r2SCAN run on VMo2Si in Ama2 finished: Fermi-level DOS projected onto V 3d orbitals (per eV per V atom) = 0.70, Fermi-level DOS projected onto Mo 4d orbitals (per eV per Mo atom) = 0.46, Fermi-level DOS projected onto Si 3p orbitals (per eV per Si atom) = 0.10
r2SCAN run on MnFe2B4 in No. 71 finished: Fermi-level DOS projected onto Mn 3d orbitals (per eV per Mn atom) = 0.40, Fermi-level DOS projected onto Fe 3d orbitals (per eV per Fe atom) = 0.53, Fermi-level DOS projected onto B 2p orbitals (per eV per B atom) = 0.067
r2SCAN run on Co4Ir in No. 87 finished: Fermi-level DOS projected onto Co 3d orbitals (per eV per Co atom) = 0.66, Fermi-level DOS projected onto Ir 5d orbitals (per eV per Ir atom) = 0.50
r2SCAN+rVV10 run on Sr2AgAuAs2 in No. 187 finished: Fermi-level DOS projected onto Sr 4d orbitals (per eV per Sr atom) = 0.006, Fermi-level DOS projected onto Ag 4d orbitals (per eV per Ag atom) = 0.006, Fermi-level DOS projected onto Au 5d orbitals (per eV per Au atom) = 0.013, Fermi-level DOS projected onto As 4s orbitals (per eV per As atom) = 0.001, Fermi-level DOS projected onto As 4p orbitals (per eV per As atom) = 0.034
r2SCAN+U run on SrCeI4 in No. 15 finished: Fermi-level DOS projected onto Sr 4d orbitals (per eV per Sr atom) = 0.014, Fermi-level DOS projected onto Ce 5d orbitals (per eV per Ce atom) = 0.36, Fermi-level DOS projected onto Ce 4f orbitals (per eV per Ce atom) = 2.57, Fermi-level DOS projected onto I 5p orbitals (per eV per I atom) = 0.007
r2SCAN+rVV10 run on NiV2Se5 in No. 63 finished: Fermi-level DOS projected onto Ni 3d orbitals (per eV per Ni atom) = 0.21, Fermi-level DOS projected onto V 3d orbitals (per eV per V atom) = 0.45, Fermi-level DOS projected onto Se 4p orbitals (per eV per Se atom) = 0.13
r2SCAN run on La3Ni6P5 in No. 59 finished: Fermi-level DOS projected onto La 5d orbitals (per eV per La atom) = 0.52, Fermi-level DOS projected onto La 4f orbitals (per eV per La atom) = 0.093, Fermi-level DOS projected onto Ni 3d orbitals (per eV per Ni atom) = 0.80, Fermi-level DOS projected onto P 3p orbitals (per eV per P atom) = 0.42
r2SCAN run on ScNbZn6 in No. 123 finished: Fermi-level DOS projected onto Sc 3d orbitals (per eV per Sc atom) = 1.26, Fermi-level DOS projected onto Nb 4d orbitals (per eV per Nb atom) = 1.50, Fermi-level DOS projected onto Zn 3d orbitals (per eV per Zn atom) = 0.015
r2SCAN run on Sr2NiAuIn4 in No. 38 finished: Fermi-level DOS projected onto Sr 4d orbitals (per eV per Sr atom) = 0.37, Fermi-level DOS projected onto Ni 3d orbitals (per eV per Ni atom) = 0.45, Fermi-level DOS projected onto Au 5d orbitals (per eV per Au atom) = 0.065, Fermi-level DOS projected onto In 5s orbitals (per eV per In atom) = 0.060, Fermi-level DOS projected onto In 5p orbitals (per eV per In atom) = 0.41
r2SCAN run on La2PtGe in P21/m finished: Fermi-level DOS projected onto La 5d orbitals (per eV per La atom) = 0.29, Fermi-level DOS projected onto La 4f orbitals (per eV per La atom) = 0.050, Fermi-level DOS projected onto Pt 5d orbitals (per eV per Pt atom) = 0.080, Fermi-level DOS projected onto Ge 4s orbitals (per eV per Ge atom) = 0.015, Fermi-level DOS projected onto Ge 4p orbitals (per eV per Ge atom) = 0.29
r2SCAN run on Pt3GaB in No. 11 finished: Fermi-level DOS projected onto Pt 5d orbitals (per eV per Pt atom) = 0.18, Fermi-level DOS projected onto Ga 4s orbitals (per eV per Ga atom) = 0.057, Fermi-level DOS projected onto Ga 4p orbitals (per eV per Ga atom) = 0.19, Fermi-level DOS projected onto B 2p orbitals (per eV per B atom) = 0.16
r2SCAN run on Y6P5Se in No. 12 finished: Fermi-level DOS projected onto Y 4d orbitals (per eV per Y atom) = 0.26, Fermi-level DOS projected onto P 3p orbitals (per eV per P atom) = 0.052, Fermi-level DOS projected onto Se 4p orbitals (per eV per Se atom) = 0.040
r2SCAN+rVV10 run on MnZr4Te8 in C2/m finished: Fermi-level DOS projected onto Mn 3d orbitals (per eV per Mn atom) = 0.22, Fermi-level DOS projected onto Zr 4d orbitals (per eV per Zr atom) = 0.79, Fermi-level DOS projected onto Te 5s orbitals (per eV per Te atom) = 0.007, Fermi-level DOS projected onto Te 5p orbitals (per eV per Te atom) = 0.10
r2SCAN run on Ti5NbFe4 in No. 123 finished: Fermi-level DOS projected onto Ti 3d orbitals (per eV per Ti atom) = 0.35, Fermi-level DOS projected onto Nb 4d orbitals (per eV per Nb atom) = 0.54, Fermi-level DOS projected onto Fe 3d orbitals (per eV per Fe atom) = 0.17
r2SCAN+rVV10 run on ordered InTe0.5Se0.5 in No. 141 finished: Fermi-level DOS projected onto In 5s orbitals (per eV per In atom) = 0.34, Fermi-level DOS projected onto In 5p orbitals (per eV per In atom) = 0.15, Fermi-level DOS projected onto Te 5s orbitals (per eV per Te atom) = 0.025, Fermi-level DOS projected onto Te 5p orbitals (per eV per Te atom) = 0.34, Fermi-level DOS projected onto Se 4p orbitals (per eV per Se atom) = 0.37
r2SCAN run on NaAg2BiO4 in P4/nmm finished: Fermi-level DOS projected onto Ag 4d orbitals (per eV per Ag atom) = 0.37, Fermi-level DOS projected onto Bi 6s orbitals (per eV per Bi atom) = 0.003, Fermi-level DOS projected onto Bi 6p orbitals (per eV per Bi atom) = 0.088, Fermi-level DOS projected onto O 2p orbitals (per eV per O atom) = 0.22